Calculated properties

When an In atom (bonded to 5 O; to 6 O without the defect; 2.47 Å from the defect) at an O vacancy holding one H (charge -1; as H on metal; the missing O was bonded to 3 In and 1 Zn; nearest metals Zn at 1.7 Å, In at 2.1 Å, In at 2.4 Å, In at 2.5 Å and In at 3.5 Å) in amorphous In-Ga-Zn oxide (In:Ga:Zn = 3:1:2) is calculated with r2SCAN (remark: not checked against measurements; a learned potential made the glass; it may ionize in a larger cell; metals trap two of the electrons, and in HSE06 such forms are almost never as stable as charge +1; without the cell's charged background, about 0.2 eV higher per unit of positive charge; with the core hole its sign may differ), the initial-state In 1s binding-energy shift (relative to its element's mean in the defect-free film) is 0.10 eV and the initial-state In 1s binding-energy shift (relative to the same atom without the defect) is 0.36 eV. When an In atom (bonded to 5 O; 3.46 Å from the defect) at an O vacancy holding one H (charge -1; as H on metal; the missing O was bonded to 1 In and 2 Ga; nearest metals Ga at 1.6 Å, In at 2.1 Å, Ga at 2.5 Å, Zn at 3.4 Å and In at 3.5 Å) in low-density a-InGaZnO₄ (ρ = 5.53 g/cm³) is calculated with r2SCAN (remark: not checked against measurements; a learned potential made the glass; metals trap two of the electrons, and in HSE06 such forms are almost never as stable as charge +1; includes a lasting rearrangement of the glass; without the cell's charged background, about 0.2 eV higher per unit of positive charge; with the core hole its sign may differ), the initial-state In 1s binding-energy shift (relative to its element's mean in the defect-free film) is 0.13 eV and the initial-state In 1s binding-energy shift (relative to the same atom without the defect) is -0.27 eV. We ran r2SCAN on an In atom (bonded to 5 O; 2.74 Å from the defect) at an O vacancy holding two H (charge +2; as one H on metal and a hydroxyl; the missing O was bonded to 2 In and 2 Zn; nearest metals In at 2.0 Å, Zn at 2.1 Å, In at 2.7 Å, Zn at 3.3 Å and Zn at 3.4 Å) in amorphous indium-zinc oxide (2:1 In:Zn) (remark: not checked against measurements; a learned potential made the glass; without the cell's charged background, about 0.2 eV higher per unit of positive charge; with the core hole its sign may differ) and found that its initial-state In 1s binding-energy shift (relative to its element's mean in the defect-free film) is 0.18 eV and its initial-state In 1s binding-energy shift (relative to the same atom without the defect) is 0.31 eV. When an In atom (bonded to 6 O; 3.21 Å from the defect) at interstitial H (charge +1; as a hydroxyl; nearest metals In at 2.7 Å, In at 2.8 Å, In at 2.8 Å, In at 3.0 Å and In at 3.0 Å) in amorphous indium-gallium oxide (3:1 In:Ga) is calculated with r2SCAN (remark: not checked against measurements; a learned potential made the glass; includes a lasting rearrangement of the glass; without the cell's charged background, about 0.2 eV higher per unit of positive charge; with the core hole its sign may differ), the initial-state In 1s binding-energy shift (relative to its element's mean in the defect-free film) is -0.09 eV and the initial-state In 1s binding-energy shift (relative to the same atom without the defect) is -0.36 eV. We ran r2SCAN on an In atom (bonded to 5 O; 3.99 Å from the defect) at interstitial H (charge -1; as a hydroxyl; nearest metals Zn at 2.5 Å, Zn at 2.5 Å, Zn at 2.5 Å, Ga at 3.2 Å and Ga at 3.2 Å) in a-In–Ga–Zn–O with cation ratio In:Ga:Zn = 1:2:1 (remark: not checked against measurements; a learned potential made the glass; metals trap two of the electrons, and in HSE06 such forms are almost never as stable as charge +1; includes a lasting rearrangement of the glass; without the cell's charged background, about 0.2 eV higher per unit of positive charge; with the core hole its sign may differ) and found that its initial-state In 1s binding-energy shift (relative to its element's mean in the defect-free film) is 0.36 eV and its initial-state In 1s binding-energy shift (relative to the same atom without the defect) is 0.26 eV. We ran r2SCAN on an In atom (bonded to 5 O; 3.64 Å from the defect) at interstitial H (charge +1; as a hydroxyl; nearest metals In at 2.9 Å, In at 2.9 Å, In at 2.9 Å, In at 3.1 Å and In at 3.1 Å) in amorphous In2O3 (remark: not checked against measurements; a learned potential made the glass; without the cell's charged background, about 0.2 eV higher per unit of positive charge; with the core hole its sign may differ) and found that its initial-state In 1s binding-energy shift (relative to its element's mean in the defect-free film) is 0.09 eV and its initial-state In 1s binding-energy shift (relative to the same atom without the defect) is -0.06 eV. We ran r2SCAN on an In atom (bonded to 5 O; 3.62 Å from the defect) at an O vacancy holding one H (charge +1; as H on metal; the missing O was bonded to 1 In and 2 Ga; nearest metals Ga at 1.8 Å, In at 2.3 Å, Ga at 2.7 Å, In at 3.6 Å and In at 3.6 Å) in a-In–Ga–Zn–O with cation ratio In:Ga:Zn = 4:1:1 (remark: not checked against measurements; a learned potential made the glass; without the cell's charged background, about 0.2 eV higher per unit of positive charge; with the core hole its sign may differ) and found that its initial-state In 1s binding-energy shift (relative to its element's mean in the defect-free film) is 0.14 eV and its initial-state In 1s binding-energy shift (relative to the same atom without the defect) is -0.03 eV. We ran r2SCAN on an In atom (bonded to 4 O; 3.87 Å from the defect) at an O vacancy holding one H (charge +1; as H on metal; the missing O was bonded to 2 In and 1 Ga; nearest metals In at 1.8 Å, In at 2.0 Å, Ga at 2.8 Å, In at 3.6 Å and Ga at 3.7 Å) in amorphous In-Ga oxide (In:Ga = 1:1) (remark: not checked against measurements; a learned potential made the glass; includes a lasting rearrangement of the glass; without the cell's charged background, about 0.2 eV higher per unit of positive charge; with the core hole its sign may differ) and found that its initial-state In 1s binding-energy shift (relative to its element's mean in the defect-free film) is 0.05 eV and its initial-state In 1s binding-energy shift (relative to the same atom without the defect) is 0.06 eV.